DFT results

According to DFT (r2SCAN), CaYPuO6 (P-31c) has a net magnetization of 0.11 Bohr magnetons per atom.
At the DFT (r2SCAN) level, K8ThMo6O24 (#2) shows an electron occupation of the 3p subshell per potassium atom of 6.0, a barycentre of the filled part of the K 3p band referenced to the valence band edge E_v of -10.72 eV, an electron occupation of the 6d subshell per thorium atom of 1.3, a barycentre of the filled part of the Th 6d band referenced to the valence band edge E_v of -2.83 eV, an electron occupation of the 5f subshell per thorium atom of 0.6 and a barycentre of the filled part of the Th 5f band referenced to the valence band edge E_v of -1.65 eV.
According to hybrid DFT (HSE06), Sr(BrO3)2·H2O (#15) has a calculated E_g^dir of 6.00 eV and a calculated E_g^SOC of 5.92 eV.
According to DFT (r2SCAN), Hf2RuAu (#123) has a volume per atom of 18.2 Å3/atom.